Simulation summary

At the DFT (r2SCAN) level, PbCd3Si2O9 (space group P21/c) shows a shear modulus of 49 GPa and a Young's modulus of 129 GPa.

According to DFT (r2SCAN), intermetallic TiPd5Au4 (space group Cmmm) has an energy of formation of -0.32 eV per atom.